According to HSE, Cu on Si's site in 3C-SiC in F-43m (remark: a charge may not be stable; this method missed its lab check) has a lowest stable charge state q of -2 e.

According to r2SCAN ΔSCF on r2SCAN+rVV10 geometries, a Cl atom (bonded to 2 Zr of the surface) of reacted Cl2 (split into Cl (on O) and Cl (on Zr)) on clean monoclinic ZrO2(-111) surface (areal coverage of 0.75 per square nanometer) (remark: not checked against measurements; other products may be lower) has a Cl 2p3/2 binding energy shift relative to Cl bonded to Cl in gas-phase Cl2 of -4.69 eV, a Cl 2p3/2 initial-state shift vs Cl bound to Cl in gaseous Cl2 of -2.50 eV and a Cl 2p3/2 final-state shift with respect to Cl bound to Cl in gas-phase Cl2 of -2.19 eV.

According to r2SCAN+rVV10, rock salt ZnO with Cd on 41.7% of the cation sites (stress-free, one quasi-random Zn28Cd20O48 cell) (remark: not checked against measurements) has an a-axis length of 4.459 angstrom.

According to ωB97M-V//ωB97X-D3(BJ), the electron-induced dipolar dissociation of gaseous SCl3 into Cl⁻ and SCl2⁺ (remark: not checked against measurements) has a thermochemical threshold at 0 K of 6.50 eV.

At the r2SCAN+rVV10//rev-vdW-DF2 level, O adatom on Mo(110) precovered with 5.3 Cl atoms per nm² (1.12 nm² surface supercell) (remark: the same calculation in rev-vdW-DF2 missed its lab check on clean surfaces) shows a formation energy relative to H2O(g) and H2(g) of -1.53 eV and a shift in adsorption energy vs. the clean surface (positive if weaker) of 0.39 eV.

At the r²SCAN level, Zr on Si's site in beta-Si3N4 in P63/m (remark: this charge state isn't settled) shows a d_NN(Zr–N) at q = +1 of 1.98 angstrom and a Zr off-site displacement, q = +1 of 0.17 angstrom.

At the transition-state theory on ωB97M-V//PBE0-D3(BJ) level, the gas-phase reaction AlEt3 → AlHEt2 + C2H4 (remark: not checked against measurements) shows a log10 of the high-pressure-limit rate constant in s⁻¹ at 200 °C of -1.5, a log10 of the high-pressure-limit rate constant in s⁻¹ at 300 °C of 1.0 and a log10 of the high-pressure-limit rate constant in s⁻¹ at 400 °C of 2.8.

At the transition-state theory on r2SCAN+rVV10 level, MoCl5 adsorbed on a full inhibitor layer of 3-hexyne (bound by hexyne → C6H9* + ½ H2; 2.7 per nm²) on bare copper(111) (in-plane cell area 1.48 nm², pressure of the gas 10 Pa) (remark: not checked against measurements; with estimated vibrations) shows a log10 of the equilibrium fractional coverage by the intact molecule at 400 °C, ignoring reactions of 0.0.